Simulation summary

Crystal  Symmetry  System  Method  Remark  Result
HfSnS₄  P3m1  La dopant on a Hf site (site 1 of 2), sublattice concentration 1/6  r2SCAN+D3(BJ)  doubtful  net spin magnetization integrated over the cell 0.375 Bohr magnetons; largest on-site spin moment 0.096 Bohr magnetons
germanium (Ge)  P4₃2₁2  substitutional Mn impurity (site 1 of 2), sublattice concentration 1/48  DFT-PBEsol  -  net spin magnetization integrated over the cell 3 Bohr magnetons; largest on-site spin moment 3.148 Bohr magnetons
AgSeF₅  Cc  neutral Se-on-Ag antisite, 28-atom simulation cell  PBEsol+D3(BJ)  -  net spin magnetization integrated over the cell 3 Bohr magnetons; largest on-site spin moment 1.646 Bohr magnetons
ZnC₄H₄O₄  C2  N dopant on a C site (3-fold site), sublattice concentration 1/16  PBEsol+D3  -  net spin magnetization integrated over the cell 1 Bohr magnetons; largest on-site spin moment 0.229 Bohr magnetons
ordered Ga₀.₆₂₅Al₀.₃₇₅P₀.₆₂₅As₀.₃₇₅  Pm  O dopant on a P site (site 5 of 5), sublattice concentration 1/10  DFT-r2SCAN  -  net spin magnetization integrated over the cell 1 Bohr magnetons; largest on-site spin moment 0.320 Bohr magnetons
SrMg2H6  P4/mmm  neutral H vacancy (site 3 of 3), 72-atom cell  DFT (LDA)  -  net spin magnetization integrated over the cell 1 Bohr magnetons; largest on-site spin moment 0.036 Bohr magnetons
Ca₃Gd₄O₉  R3  Bi dopant on a Ca site (site 3 of 3), sublattice concentration 1/6  DFT-r2SCAN  -  net spin magnetization integrated over the cell 57 Bohr magnetons; largest on-site spin moment 6.765 Bohr magnetons
KYSiS₄  P2₁  Zr dopant on an Y site, sublattice concentration 1/4  DFT-r2SCAN  -  net spin magnetization integrated over the cell 1 Bohr magnetons; largest on-site spin moment 0.589 Bohr magnetons
beryllium diphosphide (BeP₂)  C2/c  Cl dopant on a P site (site 1 of 5), sublattice concentration 1/48  r2SCAN+rVV10  doubtful: the moment doesn't fit the electron count, so bands are partly filled on this k-mesh  net spin magnetization integrated over the cell 1 Bohr magnetons; largest on-site spin moment 0.182 Bohr magnetons
pyrite-type SiN₂  -  W dopant on a Si site, sublattice concentration 1/16  DFT-PBEsol  -  net spin magnetization integrated over the cell 2 Bohr magnetons; largest on-site spin moment 1.005 Bohr magnetons
zinc-blende MgSe  F-43m  Cr substituting for Mg, 12.5% Cr  DFT (LDA)  -  net spin magnetization integrated over the cell 4 Bohr magnetons; largest on-site spin moment 3.247 Bohr magnetons
CaLa₂HfO₆  R3  vanadium dopant on a Hf site, sublattice concentration 1/4  WC  -  net spin magnetization integrated over the cell 1 Bohr magnetons; largest on-site spin moment 0.891 Bohr magnetons
tetrataenite (NiFe)  -  Pb dopant on a Fe site, sublattice concentration 1/16  r2SCAN+rVV10  doubtful  net spin magnetization integrated over the cell 53.26 Bohr magnetons
scheelite-type barium molybdate(VI)  -  Lu dopant on a Mo site, sublattice concentration 1/4  DFT-PBEsol  -  net spin magnetization integrated over the cell 3 Bohr magnetons; largest on-site spin moment 0.527 Bohr magnetons
Cd₂OS  P3m1  N dopant on an O site, 11.1% N substitution  WC  doubtful  net spin magnetization integrated over the cell 0.199 Bohr magnetons; largest on-site spin moment 0.015 Bohr magnetons
sodalite-type C4A3  -  Mo dopant on a Ca site, sublattice concentration 1/8  DFT-PBEsol  -  net spin magnetization integrated over the cell 4 Bohr magnetons; largest on-site spin moment 1.997 Bohr magnetons
KMg₄Sb₃  P4/mmm  Cu dopant on a Mg site, sublattice concentration 1/16  DD-r2SCANH  doubtful  net spin magnetization integrated over the cell 1 Bohr magnetons
pyrochlore lanthanum zirconium oxide  -  C dopant on an O site (next to 4 La), sublattice concentration 1/28  PBEsol+SOC  -  net spin magnetization integrated over the cell 1.969 Bohr magnetons; largest on-site spin moment 0.694 Bohr magnetons; highest atom-resolved orbital moment mL in absolute value 0.127 Bohr magnetons
ordered Mg₀.₅Zn₀.₅Ga₂O₄  R3m  neutral Ga-site vacancy (6-fold site), 56-atom simulation cell  DFT (LDA)  -  net spin magnetization integrated over the cell 3 Bohr magnetons; largest on-site spin moment 0.551 Bohr magnetons
NaBa3RuO6  R-3c  Y substituting for Ba, 1 in 12  r2SCAN+rVV10  not the ground state  net spin magnetization integrated over the cell 11 Bohr magnetons; largest on-site spin moment 1.655 Bohr magnetons
CsRbAg₂HfSe₄  P2  Bi dopant on a Hf site, sublattice concentration 1/4  DFT (LDA)  -  net spin magnetization integrated over the cell 1.002 Bohr magnetons; largest on-site spin moment 0.116 Bohr magnetons
ordered Cd₀.₂Zn₀.₈S₀.₄Se₀.₆  Imm2  F dopant on a S site (next to 4 Zn), sublattice concentration 1/6  DFT-PBEsol  doubtful: the moment doesn't fit the electron count, so bands are partly filled on this k-mesh  net spin magnetization integrated over the cell 0.875 Bohr magnetons; largest on-site spin moment 0.083 Bohr magnetons
gallium sesquitelluride (Ga₂Te₃)  I4₁md  Ti dopant on a Ga site, sublattice concentration 1/12  DFT-r2SCAN  -  net spin magnetization integrated over the cell 1 Bohr magnetons; largest on-site spin moment 0.937 Bohr magnetons
K2P3  Fddd  Sr substituting for K (8-fold site), 1 in 16  DFT-PBEsol  doubtful  net spin magnetization integrated over the cell 0.322 Bohr magnetons; largest on-site spin moment 0.015 Bohr magnetons
Ba₂CrNbO₆  Fm3̄m  Zn dopant on a Cr site, sublattice concentration 1/4  r2SCAN+rVV10  not the ground state  net spin magnetization integrated over the cell 8 Bohr magnetons; largest on-site spin moment 2.317 Bohr magnetons
Li₈N₂Te  I4₁md  Bi dopant on a Te site, sublattice concentration 1/4  DFT-PBEsol  doubtful  net spin magnetization integrated over the cell 0.365 Bohr magnetons; largest on-site spin moment 0.043 Bohr magnetons
Sc₃IrO₆  R3̄  neutral Sc-site vacancy, 40-atom simulation cell  DFT-PBEsol  doubtful: two programs disagree under PBEsol  net spin magnetization integrated over the cell 3 Bohr magnetons
tetragonal perovskite strontium hafnium oxide  -  Y dopant on a Hf site, sublattice concentration 1/6  DFT-r2SCAN  -  net spin magnetization integrated over the cell 1 Bohr magnetons
UPd2S4  C2/c  Se substituting for S, 1 in 16  DFT-PBEsol  doubtful: the moment doesn't fit the electron count, so bands are partly filled on this k-mesh  net spin magnetization integrated over the cell 7.89 Bohr magnetons; largest on-site spin moment 1.854 Bohr magnetons
perovskite KNiF3  Pm-3m  Al substituting for Ni, 1 in 6  DFT-r2SCAN  doubtful: the moment doesn't fit the electron count, so bands are partly filled on this k-mesh  net spin magnetization integrated over the cell 1.165 Bohr magnetons; largest on-site spin moment 1.680 Bohr magnetons
Lu2TiO5  P21/m  neutral Ti interstitial, 32-atom cell  DFT-r2SCAN  doubtful  net spin magnetization integrated over the cell 2 Bohr magnetons
SrLu2O4  Cmcm  In substituting for Sr, 1 in 4  r2SCAN+rVV10  -  net spin magnetization integrated over the cell 1 Bohr magnetons; largest on-site spin moment 0.193 Bohr magnetons